First-principles data

Task: estimate the DFT-LDA result for the (010) surface of BiSeI in Pnma (4.2 Å film) (remark: doubtful: it includes the strain energy of another functional's geometry).
Answer: surface formation energy 0.31 J/m^2

Task: estimate the DFT (PBEsol) result for the (11-20) surface of B2NP in R3m (7.3 Å film).
Answer: surface formation energy 0.72 J/m^2

Q: What does PW91 give for the (0001) facet of hcp Cu (12.6 Å thick film) (remark: doubtful: it includes the strain energy of another functional's geometry)?
A: The surface formation energy is 1.47 J/m^2.
Experimentally, Cu (Fm-3m) has a mean surface energy of 1.72 J/m² (at melting point).

Q: What does MACE-MPA-0 (machine-learned potential) give for the (11-20) surface of TaNbC2 in R-3m (6.3 Å film)?
A: The surface formation energy is 2.65 J/m^2.

Q: What does DFT (PBEsol) give for the (1 0 0) facet of PdNiSi<sub>2</sub> in Pmn2<sub>1</sub>, #31 (10.2 Å thick film)?
A: The surface formation energy is 1.80 J/m^2.

Q: What does rigid-ion Morse (force field) give for the (1 1 1) facet of cuprite (Cu<sub>2</sub>O) (7.5 Å thick film)?
A: The surface formation energy is 0.73 J/m^2.

Task: estimate the CHGNet 0.3.0 (machine-learned potential) result for the (1 0 0) facet of Ba<sub>2</sub>Mn<sub>2</sub>OSe<sub>2</sub>F<sub>2</sub> in I4/mmm, #139 (8.5 Å thick film).
Answer: surface formation energy 0.41 J/m^2

Task: estimate the DFT (PBEsol) result for the (1 0 0) facet of K<sub>5</sub>Sr<sub>2</sub>Bi<sub>3</sub> in I4/mmm, #139 (8.6 Å thick film).
Answer: surface formation energy 0.36 J/m^2

Q: What does MACE-MPA-0 (machine-learned potential) give for the (0001) facet of D019 WIr<sub>3</sub> (6.6 Å thick film)?
A: The surface formation energy is 2.59 J/m^2.

Task: estimate the vdW-DF-C09 result for the (11-20) facet of ordered TlCl<sub>0.5</sub>Br<sub>0.5</sub> in R-3m, #166 (6.8 Å thick film).
Answer: surface formation energy 0.35 J/m^2

Task: estimate the PET-MAD-S 1.6+D3(BJ) (machine-learned potential) result for the (1 1 0) facet of zinc-blende InP in F-43m, #216 (8.4 Å thick film).
Answer: surface formation energy 0.84 J/m^2
As measured, it has a surface energy of 0.86 J/m² ((110) face, fracture surface energy).

Task: estimate the r2SCAN meta-GGA result for the (10-10) facet of wurtzite InSb in P6<sub>3</sub>mc, #186 (8.0 Å thick film).
Answer: surface formation energy 0.37 J/m^2

Task: estimate the DFT-LDA result for the (1 0 0) facet of Fe<sub>2</sub>Co<sub>5</sub> in C2/m, #12 (7.9 Å thick film) (remark: doubtful: it includes the strain energy of another functional's geometry).
Answer: surface formation energy 3.70 J/m^2

Q: What does DFT (PBEsol) give for the (1 1 0) facet of inverse Heusler Mn<sub>2</sub>RuSi (8.1 Å thick film) (remark: doubtful)?
A: The surface formation energy is 2.90 J/m^2.

Task: estimate the MACE-MPA-0 (machine-learned potential) result for the (0 0 1) facet of FeSi-type RhSn (7.6 Å thick film).
Answer: surface formation energy 0.92 J/m^2

Q: What does MACE-MPA-0 (machine-learned potential) give for the (0001) facet of corundum-type Ti<sub>2</sub>O<sub>3</sub> in R-3c, #167 (4.6 Å thick film)?
A: The surface formation energy is 1.24 J/m^2.

Q: What does PET-MAD-S 1.6 (machine-learned potential) give for the (100) surface of ZrTiN in Cmmm (10.4 Å film)?
A: The surface formation energy is 2.17 J/m^2.

Task: estimate the vdW-DF-cx result for the (010) surface of CsGaSe3 in P21/c (12.8 Å film) (remark: doubtful: it includes the strain energy of another functional's geometry).
Answer: surface formation energy 0.23 J/m^2

Task: estimate the DFT-LDA result for the (0 1 0) facet of Ga<sub>3</sub>PAs<sub>2</sub> in Imm2, #44 (18.0 Å thick film) (remark: doubtful: it includes the strain energy of another functional's geometry).
Answer: surface formation energy 0.81 J/m^2

Task: estimate the DFT (PBE) result for the (0 0 1) facet of rock-salt ZrN (13.7 Å thick film) (remark: doubtful: it includes the strain energy of another functional's geometry).
Answer: surface formation energy 1.32 J/m^2

Q: What does DFT (PBE) give for the (11-20) surface plane of Ge3SSeTe in P3m1 (thickness t = 9.9 Å) (remark: doubtful: it includes the strain energy of another functional's geometry)?
A: The surface formation energy is 0.20 J/m^2.

Task: estimate the DFT-LDA result for the (10-10) surface of wurtzite ZnSe in P63mc (13.8 Å film).
Answer: surface formation energy 0.47 J/m^2
Measurements on ZnSe (F-43m) find a surface energy of 0.6 J/m² ((110) face, fracture energy, fracture experiments).

Task: estimate the SevenNet-l3i5 (machine-learned potential) result for the (11-20) surface of α-LiAlO2 in R-3m (5.7 Å film).
Answer: surface formation energy 1.80 J/m^2

Task: estimate the vdW-DF-cx result for the (11-20) surface of ScInO3 in R3c (8.0 Å film) (remark: doubtful: it includes the strain energy of another functional's geometry).
Answer: surface formation energy 1.52 J/m^2

Task: estimate the PET-MAD-S 1.6 (machine-learned potential) result for the (0 1 0) facet of ZrGa2-type TiAl<sub>2</sub> (12.1 Å thick film).
Answer: surface formation energy 1.70 J/m^2

Q: What does MACE-MPA-0 (machine-learned potential) give for the (1 1 0) facet of Na<sub>2</sub>HgO<sub>2</sub> in I4/mmm, #139 (9.8 Å thick film)?
A: The surface formation energy is 0.24 J/m^2.

Task: estimate the DFT (PBE) result for the (1 1 0) facet of body-centered cubic Mo (11.1 Å thick film).
Answer: surface formation energy 2.89 J/m^2
As measured, Mo (Im-3m) has a mean surface energy of 1.96 J/m² (solid-vapor, at the melting point).

Task: estimate the DFT (PBE) result for the (1 0 0) facet of Ti<sub>2</sub>CN in Pmmn, #59 (9.0 Å thick film) (remark: doubtful: it includes the strain energy of another functional's geometry).
Answer: surface formation energy 3.21 J/m^2

Q: What does DFT (PBE) give for the (0 1 0) facet of YTaO<sub>4</sub> in P2<sub>1</sub>/c, #14 (9.9 Å thick film)?
A: The surface formation energy is 0.89 J/m^2.

Q: What does DFT-LDA give for the (1 0 1) facet of L10 PdPt (13.5 Å thick film) (remark: doubtful: it includes the strain energy of another functional's geometry)?
A: The surface formation energy is 2.14 J/m^2.

Q: What does DFT (PBEsol) give for the (0 1 0) facet of BaAg<sub>2</sub>TiSe<sub>4</sub> in I222, #23 (3.7 Å thick film)?
A: The surface formation energy is 0.26 J/m^2.

Q: What does DFT (PBEsol) give for the (1 1 1) facet of Mg<sub>3</sub>P<sub>2</sub> in Pn-3m, #224 (3.5 Å thick film)?
A: The surface formation energy is 0.60 J/m^2.